Task: estimate the r²SCAN result for monoclinic Ag₂FeIO₆ [P2₁/c].
Answer: atomic volume 11.5 Å³/atom

Task: estimate the r²SCAN result for garnet-type calcium scandium germanate.
Answer: D_calc 4.21 g/cm^3, energy relative to competing phases -67 meV atom⁻¹ and E_coh 5.94 eV/atom

Task: estimate the r²SCAN result for cubic Pt₃In₇ [Im3̄m].
Answer: D_calc 10.74 g/cm^3, energy relative to competing phases 11 meV atom⁻¹, E_coh 3.92 eV/atom and total DOS at the Fermi energy 0.19 per eV per atom

Q: What does GGA-PBE give for orthorhombic Ba₂LaVO₆ [Cmc2₁]?
A: The calculated minimum direct band gap is 2.94 eV.